Simulation summary

orthorhombic Ga<sub>5</sub>P<sub>2</sub>As<sub>3</sub> (Imm2); PET-OMAD-S+D3(BJ) (machine-learned potential) (remark: without LO-TO splitting); highest optical phonon frequency at Γ: 373 cm-1